DFT results

Formula	Case	Theory	Remark	Isotropic ⁷³Ge hyperfine constant [MHz]	Anisotropic ⁷³Ge hyperfine coupling constant b (A∥ = a + 2b) [MHz]
zinc-blende Si₀.₅Ge₀.₅	nearest-neighbor Vac_Si–Vac_Ge pair, an ordered alloy, charge -3, spin 1/2, about C1 symmetry, nucleus: Ge with 3 Si at 2.42 to 2.45 Å, 3.41 Å from the atom with the most spin	PBEsol on HSE06 geometries	sensitive to the k-mesh; the isotropic part lacks core polarization	-92.9	-4.32